r²SCAN run on Fe3Pd8 (I4/mmm) finished: incompressibility = 180 GPa
HSE06, on the structure from r2SCAN+rVV10 run on Pd2S3 (Pmmn) finished: high-frequency dielectric constant (HSE06) = 8.21
HSE run on SrSn3O4 (P-62c) finished: total magnetic moment per atom = 0.00 μB per atom
r²SCAN run on Ag2HgSiSe4 (I-42m) finished: crystal density = 6.10 g/cm³, signed distance to the hull of all other phases (positive above) = 16 meV per atom, cohesive energy Ec = 2.94 eV/atom
r²SCAN run on Rh2ZrSi(1 2 1) surface (Pnma) finished: surface energy γ = 2.17 J/m²
r2SCAN+U run on CsMn2V2O7Cl (Pma2) finished: incompressibility = 44 GPa
r2SCAN+U run on mullite-type YMn2O5 finished: incompressibility = 175 GPa
r2SCAN, for the best-conducting or the mean polarisation run on V2GeC (P63/mmc) (remark: above a zero of ε1 at 0.53 eV that is too damped to count) finished: lowest plasmon energy (best-conducting or mean polarization) = 19.57 eV
r²SCAN run on enargite (Cu3AsS4) finished: crystal density = 4.52 g/cm³, signed distance to the hull of all other phases (positive above) = 24 meV per atom, cohesive energy Ec = 3.58 eV/atom; vs expt.: density = 4.45 g/cm³ (enargite)
r2SCAN+rVV10 run on Sn2Te2Se(0001) surface (R-3m) finished: surface energy γ = 0.18 J/m²
r²SCAN run on Sc5SiSe5 (C2/m) finished: ρph(300 K) along the best-conducting direction (r2SCAN, SOC-corrected where applicable) = 24.59 μΩ cm
r²SCAN run on Mn3Ru (P4/mmm) finished: formation energy per atom = -0.15 eV/atom
r2SCAN+rVV10 run on Bi4InTe7 (P-3m1) finished: plasma frequency along the a axis = 1.26 eV, plasma energy along the b direction = 1.26 eV, unscreened plasma frequency along c = 0.76 eV, highest Drude plasma frequency along any direction = 1.26 eV
DD-r2SCANH with spin-orbit coupling run on Y4Zr3O12 (P1) finished: theoretical VBM–CBM gap = 6.92 eV
r2SCAN+rVV10, Reuss's bound at 300 K run on RuTeSe (P213) finished: r2SCAN Reuss-averaged bulk modulus at 300 K = 132.3 GPa
r²SCAN run on CaNi2Si2 (I4/mmm) finished: ρph(300 K) along the best-conducting direction (r2SCAN, SOC-corrected where applicable) = 12.32 μΩ cm
HSE run on tetragonal strontium molybdate(VI) finished: theoretical minimum direct band gap = 5.41 eV, crystal density = 4.64 g/cm³, signed distance to the hull of all other phases (positive above) = -267 meV per atom; vs expt.: density = 4.701 g/cm³ (tetragonal, 298 K)
r²SCAN run on SrAl2SiO3N2 (P212121) finished: incompressibility = 126 GPa
HSE run on PaVO5 (C2/c) finished: theoretical VBM–CBM gap = 4.43 eV
r²SCAN run on CaAl2Si6O16 (P1) finished: optical permittivity ε_opt = 2.39, frequency of the lowest-lying optic mode at the zone centre = 60 cm-1, top of the phonon spectrum at Γ with the LO–TO correction applied = 1234 cm-1
r2SCAN+U+rVV10 run on K2TiHF7(0 0 1) surface (P21/m) finished: surface energy γ = 0.23 J/m²
r2SCAN+U run on RbK2GdV2O8 (P-3m1) finished: incompressibility = 49 GPa
r²SCAN run on germanium ditelluride(2 1 3) surface (I-42d) finished: surface energy γ = 0.31 J/m²
LDA run on BaRhSn (P21/c) finished: TDDFT reflectance at 58.4 nm = 7 %, TDDFT reflectance at 30.4 nm = 0.44 %, TDDFT absorption depth at 58.4 nm = 9.0 nm, TDDFT absorption depth at 30.4 nm = 25.7 nm
GGA-PBEsol run on Sc6As5Te (C2/m) finished: V/N = 20.5 A^3/atom
r²SCAN run on strontium pyroniobate (P-1) finished: phonon mean free path at which the normalized cumulative κL reaches 0.5 (BTE with r2SCAN, T = 300 K) = 11.8 nm, four-phonon contribution to the total scattering rate of heat-carrying phonons at 300 K (BTE, r2SCAN) = 10.3 %
r²SCAN run on SrTiN2 (P4/nmm) finished: formation energy per atom = -1.59 eV/atom
r2SCAN, harmonic run on Hf5C4N (R-3m) finished: max. phonon freq. (r2SCAN) = 707 cm-1, lowest wavenumber of the cell-doubling phonons calculated with r2SCAN (negative if imaginary) = 45 cm-1, first phonon bandgap edge ratio f_upper/f_lower from r2SCAN (1 when no gap exists) = 1.503
r2SCAN+rVV10 run on half-Heusler TiPtSn (F-43m), (110) surface finished: surface energy γ = 2.09 J/m²
r²SCAN run on Sr2Ga (Pnma), spin-orbit: if heavy finished: ρph(300 K) along the best-conducting direction (r2SCAN, SOC-corrected where applicable) = 124.99 μΩ cm, r2SCAN electrical resistivity anisotropy ratio (max/min, including any SOC correction) = 2.67, phonon contribution to the resistivity at 77 K from Ziman's formula with the r2SCAN functional and any spin-orbit coupling (SOC) correction = 43.24 μΩ cm, relative increase in electron-phonon resistivity with temperature at 300 K in r²SCAN (spin-orbit correction included, if any) = 0.341 % per K, electron Drude lifetime τD at T = 300 K from r2SCAN, with spin–orbit correction if any = 9.8 fs, ħω_p (r2SCAN, incl. any SOC correction) = 1.60 eV
r²SCAN run on Li2MgTiO4 (C2) finished: total magnetic moment per atom = 0.00 μB per atom
r2SCAN+rVV10 run on orthorhombic dicalcium silicide(0 0 1) surface finished: IP = 2.71 eV